With r²SCAN, we obtain for Ca2Ag5Zn2 (space group P4/mmm, No. 123) a ρλ product along the least favorable axis of 18.4 ×10⁻¹⁶ Ω m².

With r2SCAN+U+rVV10, we obtain for CaMn3Cl8 (space group R-3m) a stiffness coefficient c11 of 62.2 GPa, a stiffness coefficient c12 of 18.8 GPa, a stiffness coefficient c13 of 10.9 GPa, a stiffness coefficient c33 of 23.9 GPa, a stiffness coefficient c44 of 6.7 GPa and a stiffness coefficient c14 of 1.5 GPa.

Calculations on CsHgVBr6 (space group C2, No. 5) with HSE yield a calculated band gap Eg of 2.43 eV.

Calculations on La2Ru2Si2B (space group C2/m, No. 12) with r²SCAN yield a Ru–B nearest-neighbor distance of 1.97 Å, a Ru–Si nearest-neighbor distance of 2.37 Å and a La–B nearest-neighbor distance of 2.84 Å.

Calculations on Ag2CuPTe4 (space group I-4) with HSE yield a calculated band gap Eg of 0.48 eV.

With r²SCAN, we obtain for the 119Sn Mössbauer effect in KSn2(PO4)3 (space group R-3c, No. 167) a Sn isomer shift δ (vs. CaSnO3 or SnO2) of -0.37 mm/s, a nuclear quadrupole splitting of Sn of 0.09 mm/s, an electric field gradient Vzz at Sn of -1.05 ×10²¹ V/m² and a Sn quadrupolar asymmetry parameter ηQ of 0.00.

Calculations on Tl2MoCl2F4 (space group C2/m) with r2SCAN+U yield an electric field gradient Vzz at Tl of 6.35 ×10²¹ V/m², a Tl quadrupolar asymmetry parameter ηQ of 0.81, an electric field gradient Vzz at Mo of -5.05 ×10²¹ V/m², a Mo quadrupolar asymmetry parameter ηQ of 0.75, a magnitude of CQ(Mo) of 2.68 MHz and a highest pure quadrupole resonance frequency of molybdenum of 0.740 MHz.

Calculations on NaSc3Cl8 (space group R-3m, No. 166) with r2SCAN+rVV10 yield a number of 3d electrons per scandium atom in filled states of 1.5, a Sc 3d-band center vs. EF (occupied states) of -3.98 eV, a number of 3p electrons per chlorine atom in filled states of 5.5 and a Cl 3p-band center vs. EF (occupied states) of -5.95 eV.

Calculations on Np(HF2)F4 (space group C2/m, No. 12) with r2SCAN+rVV10 yield a H–F nearest-neighbor distance of 1.14 Å and a Np–F nearest-neighbor distance of 2.00 Å.

With r2SCAN+rVV10 shifted to the HSE06 gap, we obtain for C8H12CuN6O6 (space group P-1, No. 2) an optical absorption edge at 1 μm⁻¹ (direct transitions only) of 3.52 eV, a calculated absorption edge offset above Eg of 0.33 eV, an optical absorption edge at 10 μm⁻¹ (direct transitions only) of 4.08 eV, a direct absorption coefficient at 589 nm of 0.00 per μm and a theoretical maximum power conversion efficiency of a 0.5 μm thick solar cell from direct absorption of 1.1 %.

With r²SCAN, we obtain for Fe6Si (space group R-3m) a plasma frequency of 5.29 eV, a square root of the mean-square Fermi velocity of 4.28 ×10⁵ m/s, a ρλ of 9.78 ×10⁻¹⁶ Ω m², a lowest free-carrier plasma energy of 4.54 eV, a largest intraband plasma frequency of 5.63 eV and a ρλ along the most favorable axis of 8.70 ×10⁻¹⁶ Ω m².

With r²SCAN, we obtain for Gd5YN6 (space group C2/m, No. 12) a DOS at EF of 0.022 per eV per atom.

With r²SCAN, we obtain for Sc4MgC2Se (space group P-6m2) an electric field gradient Vzz at Se of 7.31 ×10²¹ V/m² and a Se quadrupolar asymmetry parameter ηQ of 0.00.

Calculations on CaYSc2S4 (space group P2/m, No. 10) with r²SCAN yield a C_abs/V of a small sphere in water (400–700 nm) of 44 μm²/μm³ and a C_abs/V of a small sphere in water (700–1350 nm) of 10 μm²/μm³.

Calculations on Li3Tb2DyS6 (space group C2/m, No. 12) with r²SCAN yield a formation energy per atom of -2.12 eV atom⁻¹.

With r²SCAN, we obtain for ScRh4CuIn2 (space group P4/mmm, No. 123) a DOS at EF of 0.40 per eV per atom.